DFT results

amorphous InGaZnO4 (cooled at 270 K/ps), In atom (bonded to 6 O; 3.90 Å from the defect) at interstitial H (charge -1; as H on metal; nearest metals Ga at 1.7 Å, Zn at 1.8 Å, Zn at 2.6 Å, In at 3.0 Å and Ga at 3.1 Å)
functional: r2SCAN
remark: not checked against measurements; a learned potential made the glass; usually not the lowest form at this charge; without the cell's charged background, about 0.2 eV higher per unit of positive charge; with the core hole its sign may differ
initial-state contribution to the In 1s binding energy shift from the average over In atoms in the defect-free film: -0.17 eV
initial-state In 1s core-level shift (CLS) from the same atom's binding energy in the pristine structure: 0.06 eV